{"formula": "WMoO4Cl4", "sg": "#6", "xc": "SevenNet-l3i5 (machine-learned potential)", "remark": "doubtful: it includes the strain energy of another functional's geometry", "ΔE_mix vs. Pmc21 WO2Cl2 and Pmc21 MoO2Cl2 [meV/atom]": 4.096}